Computed values

β-Si3N4(0001) slab terminated by 6.0 NH2 and 6.0 NH per square nanometer of surface, adsorbed product of the step N-MoF5* + NH3 → N-MoF4(NH2)* + HF (earlier: MoF6 binds at N-H and loses F as HF), adsorbed at a surface density of 0.67 × 10¹⁴ per cm²; r2SCAN on r2SCAN+rVV10 geometries (remark: the product may have lower forms); vacuum-level shift upon adsorption (vs. the adsorbate-free surface): 1.48 eV
α-cristobalite SiO2(101) with 4.9 single silanols per nm², adsorbed product of the step O-GaMe2* + O3 → O-GaMe(CH2-OOOH)* (earlier: GaMe3 binds at O-H and loses Me as CH4), coverage 0.61 per nm²; r2SCAN on r2SCAN+rVV10 geometries (remark: the product may have lower forms); vacuum-level shift upon adsorption (vs. the adsorbate-free surface): 0.04 eV
fluorinated monoclinic HfO2(-111) surface (18.3 F/nm²), reacted InMe3 (split into C2H6In (on F) and CH3 (on Hf)), adsorbed at a surface density of 0.76 × 10¹⁴ per cm²; r2SCAN on r2SCAN+rVV10 geometries (remark: the surface is metastable, as it has a lower form; other products may be lower); vacuum-level shift upon adsorption (vs. the adsorbate-free surface): -1.39 eV
hydroxylated monoclinic ZrO2(-111) surface (4.5 bridging OH/nm²), reacted MeSH (split into CH3S (on Zr) and H (on O)), adsorbed at a surface density of 0.75 × 10¹⁴ per cm²; r2SCAN on r2SCAN+rVV10 geometries (remark: other products may be lower); vacuum-level shift upon adsorption (vs. the adsorbate-free surface): 0.14 eV
Si0.5Ge0.5(100) with Si–OH and Ge–H on every dimer, alternating sides along the dimer row, adsorbed product of the step O-H* + Hf(NMe2)4 → O-Hf(NMe2)3* + HNMe2, adsorbed at a surface density of 0.82 × 10¹⁴ per cm²; r2SCAN on r2SCAN+rVV10 geometries (remark: one random arrangement of the alloy; the product may have lower forms); vacuum-level shift upon adsorption (vs. the adsorbate-free surface): -0.21 eV
clean α-Al2O3(0001), intact adsorbed BCl3, adsorbed at a surface density of 0.73 × 10¹⁴ per cm²; r2SCAN on r2SCAN+rVV10 geometries (remark: at best metastable, as a reacted form is lower; a bond of the surface opens); vacuum-level shift upon adsorption (vs. the adsorbate-free surface): 0.08 eV
clean surface of InGaZnO4 in the amorphous phase, intact adsorbed N2O, adsorbed at a surface density of 0.86 × 10¹⁴ per cm²; r2SCAN on r2SCAN+rVV10 geometries (remark: one small patch, and a learned potential made the glass); vacuum-level shift upon adsorption (vs. the adsorbate-free surface): -0.52 eV
bare (10-10) face of AlN, reacted acetylacetone (enol) (split into C5H7O2 (on Al and N) and H (on N)), adsorbed at a surface density of 1.08 × 10¹⁴ per cm²; r2SCAN on r2SCAN+rVV10 geometries (remark: other products may be lower); vacuum-level shift upon adsorption (vs. the adsorbate-free surface): 0.22 eV
silicon (100) surface (2×1) whose dimers each carry one hydrogen atom and one OH group, with all the groups on the same side of the row, intact adsorbed AlMe2(OiPr), adsorbed at a surface density of 0.85 × 10¹⁴ per cm²; r2SCAN on r2SCAN+rVV10 geometries; vacuum-level shift upon adsorption (vs. the adsorbate-free surface): 0.33 eV
hydroxylated anatase TiO2(001), with 4.7 terminal OH per nm², adsorbed product of the step O-H* + TiCl4 → O-TiCl3* + HCl, coverage 0.78 per nm²; r2SCAN on r2SCAN+rVV10 geometries (remark: the real surface's full reconstruction is left out; the product may have lower forms); vacuum-level shift upon adsorption (vs. the adsorbate-free surface): 0.29 eV